Task: estimate the ωB97M-V//ωB97X-D3(BJ) result for the gas-phase dissociation [(LiH)2]⁻ (rearranged) → LiH⁻ + LiH (remark: not checked against measurements; the ion is at best metastable).
Answer: dissociation energy at 0 K 1.68 eV

Task: estimate the ωB97M-V//ωB97X-D3(BJ) result for the gas-phase dissociation La(vinyl)Cl2⁻ → LaCl2⁻ + C2H3 (remark: not checked against measurements).
Answer: dissociation energy at 0 K 3.23 eV